Simulation summary

NaV2O4 (Pmmn) by PBEsol+DMFT at 600 K -> magnetic-ion contribution to the states at the poorer edge of the DMFT gap (0 if there is no gap or a wide band sets it) 37 %